Simulation summary

Q: What does DFT-HSE06 give for tin incorporated on the tantalum sublattice (SnTa) in tantalum niobium manganese boride (TaNbMnB4) (Imm2) (site fraction 1/5)?
A: The DOS near EF (about ±0.4 eV) is 0.193 states/eV per atom, the near-EF spin polarization is 1.79 %, the total magnetic moment per cell is 13.77 Bohr magnetons and the maximum site-projected spin moment is 3.180 Bohr magnetons.

Task: estimate the DFT-PBEsol result for a neutral phosphorus vacancy (VP) (site 2 of 3) in La6P5S (C2/m) (periodic cell with 36 atoms).
Answer: DOS near EF (about ±0.4 eV) 0.347 states/eV per atom

Q: What does DFT-HSE06 give for a neutral Sb vacancy in InGaAl2Sb4 (P-42m) (32-atom cell)?
A: The DOS near EF (about ±0.4 eV) is 0.335 states/eV per atom.

Task: estimate the MVS result for Cd substituting for Cu in TiNiCuZn (F-43m) (1 in 8).
Answer: DOS near EF (about ±0.4 eV) 0.684 states/eV per atom

Q: What does vdW-DF-cx give for MgIrP (Pnma)?
A: The DOS near EF (about ±0.4 eV) is 0.324 states/eV per atom.

Task: estimate the LDA (VWN) result for a neutral Ca-on-Pd antisite in Ca2Pd3Si (R-3m) (24-atom cell).
Answer: DOS near EF (about ±0.4 eV) 0.425 states/eV per atom

Task: estimate the DFT-PBEsol result for arsenic incorporated on the oxygen sublattice (As_O) in vanadyl difluoride (P2_1/c) (site fraction 1/8).
Answer: DOS near EF (about ±0.4 eV) 0.373 states/eV per atom, near-EF spin polarization 86.64 %, total magnetic moment per cell 11 Bohr magnetons and maximum site-projected spin moment 1.359 Bohr magnetons

Task: estimate the r²SCAN+SOC result for a neutral C interstitial in Ti4Ir3 (P63/m) (28-atom cell).
Answer: DOS near EF (about ±0.4 eV) 0.664 states/eV per atom

Q: What does DFT-HSE06 give for a neutral hydrogen interstitial (H_i) in Ca6AuAg intermetallic (I4/mmm) (periodic cell with 32 atoms)?
A: The DOS near EF (about ±0.4 eV) is 0.706 states/eV per atom.

Q: What does r²SCAN+SOC give for palladium incorporated on the platinum sublattice (PdPt) in PtZn7 intermetallic (Fm-3m) (doped with 12.5% palladium) (remark: doubtful)?
A: The DOS near EF (about ±0.4 eV) is 0.229 states/eV per atom.

Task: estimate the r²SCAN+SOC result for a neutral niobium vacancy (VNb) in ordered Ta0.6Nb0.4N (P-6m2) (periodic cell with 40 atoms).
Answer: DOS near EF (about ±0.4 eV) 0.190 states/eV per atom

Task: estimate the HISS result for a neutral silicon vacancy (VSi) in scandium cobalt silicide (Sc2Co2Si) (P-1) (periodic cell with 30 atoms) (remark: doubtful: the average over energy may be far from the value at the Fermi level itself, and can even change the other way).
Answer: DOS near EF (about ±0.4 eV) 0.467 states/eV per atom

Task: estimate the OFR2 result for Hf2Zr5C3N4 (Cm).
Answer: DOS near EF (about ±0.4 eV) 0.233 states/eV per atom

Task: estimate the MVS result for NbPtCu3Ni intermetallic (R3m) (remark: doubtful: the average over energy may be far from the value at the Fermi level itself, and can even change the other way).
Answer: DOS near EF (about ±0.4 eV) 0.495 states/eV per atom

Task: estimate the DFT-HSE06 result for In3Ga3N3PAs2 (P1).
Answer: DOS near EF (about ±0.4 eV) 0.099 states/eV per atom

Task: estimate the r²SCAN+SOC result for Sb substituting for Ge in Sc4GeTe3 (Cmmm) (1 in 4).
Answer: DOS near EF (about ±0.4 eV) 0.530 states/eV per atom

Q: What does DFT-r2SCAN give for germanium incorporated on the molybdenum sublattice (GeMo) in γ-molybdenum monocarbide (P-6m2) (site fraction 1/18)?
A: The DOS near EF (about ±0.4 eV) is 0.279 states/eV per atom.

Task: estimate the AM05 result for titanium incorporated on the bismuth sublattice (TiBi) in iron bismuth oxide (FeBi2O6) (P4_2/mnm) (site fraction 1/8).
Answer: DOS near EF (about ±0.4 eV) 0.286 states/eV per atom, near-EF spin polarization -1.13 %, total magnetic moment per cell 15.91 Bohr magnetons and maximum site-projected spin moment 3.763 Bohr magnetons

Q: What does DFT-r2SCAN give for a neutral copper vacancy (VCu) (site 2 of 2) in PtCuAl intermetallic (P-3m1) (periodic cell with 36 atoms)?
A: The DOS near EF (about ±0.4 eV) is 0.321 states/eV per atom.

Task: estimate the r²SCAN+SOC result for a neutral calcium-on-platinum antisite defect (CaPt) (5-fold site) in Ca2Pt3CuAl4 intermetallic (P-4m2) (periodic cell with 30 atoms).
Answer: DOS near EF (about ±0.4 eV) 0.440 states/eV per atom

Task: estimate the DFT-HSE06 result for CaRuZn intermetallic (C2/m).
Answer: DOS near EF (about ±0.4 eV) 0.442 states/eV per atom

Task: estimate the DFT-r2SCAN result for nickel copper germanide (Ni5CuGe2) (Pbam).
Answer: DOS near EF (about ±0.4 eV) 0.493 states/eV per atom

Q: What does DFT-HSE06 give for nitrogen incorporated on the carbon sublattice (NC) in titanium manganese gallium carbide (TiMnGaC) (P-6m2) (site fraction 1/8)?
A: The DOS near EF (about ±0.4 eV) is 0.269 states/eV per atom, the near-EF spin polarization is -24.71 %, the total magnetic moment per cell is 28.74 Bohr magnetons and the maximum site-projected spin moment is 3.730 Bohr magnetons.

Q: What does HISS give for MgWPt2 intermetallic (P4/mmm)?
A: The DOS near EF (about ±0.4 eV) is 0.371 states/eV per atom.

Task: estimate the DFT-HSE06 result for a neutral niobium vacancy (VNb) in zirconium titanium niobium nitride (ZrTi3NbN5) (R3m) (periodic cell with 40 atoms).
Answer: DOS near EF (about ±0.4 eV) 0.307 states/eV per atom

Q: What does DFT-HSE06 give for a neutral antimony-on-palladium antisite defect (SbPd) (site 2 of 2) in palladium indium antimonide (Pd6InSb) (P-6m2) (periodic cell with 24 atoms)?
A: The DOS near EF (about ±0.4 eV) is 0.355 states/eV per atom.

Q: What does optB88-vdW give for a neutral tungsten vacancy (VW) in NbWS3Se (Pm) (periodic cell with 36 atoms)?
A: The DOS near EF (about ±0.4 eV) is 0.519 states/eV per atom.

Q: What does DFT-HSE06 give for a neutral Se-on-Cr antisite (site 2 of 2) in Cr3Se4 (P-1) (28-atom cell)?
A: The DOS near EF (about ±0.4 eV) is 0.119 states/eV per atom, the near-EF spin polarization is 30.79 %, the total magnetic moment per cell is 4 Bohr magnetons and the maximum site-projected spin moment is 3.283 Bohr magnetons.

Q: What does DFT-HSE06 give for hafnium dodecaboride (Fm-3m)?
A: The DOS near EF (about ±0.4 eV) is 0.089 states/eV per atom.

Q: What does r²SCAN+D3(BJ) give for Au substituting for Ti (15-fold site) in Ti5Ge3 (P63/mcm) (1 in 20)?
A: The DOS near EF (about ±0.4 eV) is 0.649 states/eV per atom.

Q: What does r²SCAN+SOC give for a neutral rhodium vacancy (VRh) in RhCuAl2 intermetallic (Fm-3m) (periodic cell with 32 atoms)?
A: The DOS near EF (about ±0.4 eV) is 0.361 states/eV per atom.

Task: estimate the optB88-vdW result for gallium incorporated on the tin sublattice (GaSn) in Pd6SnBi2 intermetallic (Cm) (site fraction 1/4).
Answer: DOS near EF (about ±0.4 eV) 0.411 states/eV per atom